Task: estimate the LAK result for Be3NBi (Pmmm).
Answer: density of states within about 0.2 eV of the Fermi energy 0.260 states/eV per atom

Task: estimate the PBE result for BaPbRu2O6 (barium lead ruthenium oxide) (Imm2).
Answer: density of states within about 0.2 eV of the Fermi energy 0.388 states/eV per atom, spin polarization near EF -38.57 % and max. atomic spin moment ms 1.336 μ_B